Calculated properties

## C₄HfTi₂W in R3m, No. 160
r²SCAN+SOC results
DOS near E_F (about ±0.2 eV): 0.232 states/eV per atom

## CuSnAsTe in R3m
DFT-PBEsol results
enthalpy of formation: -0.1 eV/atom

## Mg₃RuSc₂ in P4/mmm, No. 123
DFT-PBEsol results
enthalpy of formation: -0.3 eV/atom

## CdCsI₆Y in P312, No. 149
DFT (LDA) results
elastic stiffness constant C44: 5.45 GPa